{"formula": "Ti3Fe2Pd intermetallic", "sg": "P4/mmm, #123", "case": "under biaxial strain of +3% in the (001) plane", "xc": "vdW-DF", "density of states within about 0.2 eV of the Fermi energy [states/eV per atom]": 0.907}
{"formula": "ScZrFeGe2 (scandium zirconium iron germanide)", "sg": "C2/m, #12", "xc": "r²SCAN", "atomic volume [Å³ per atom]": 16.8}
{"formula": "WCrCo6 intermetallic", "sg": "Pmm2, #25", "xc": "GGA-PBEsol", "remark": "doubtful", "net magnetic moment μ [μ_B/atom]": 0.30}
{"formula": "orpiment (As2S3)", "xc": "HSE06+D3(BJ)", "theoretical VBM–CBM gap [eV]": 2.79, "experimental value": "band gap 2.5 eV (monoclinic)"}